Formula; Symmetry; Method; Remark; Pugh's ductility index (B/G); Longitudinal sound velocity vL [km/s]; Shear sound velocity [km/s]; Debye velocity [km/s]; θD [K]; Amorphous limit of the lattice thermal conductivity [W m-1 K-1]
ordered Ba0.5Sr0.5Bi2; Pm, No. 6; r2SCAN+rVV10; metallic, and in good metals electrons carry most of the heat; 1.77; 2.63; 1.50; 1.66; 150; 0.29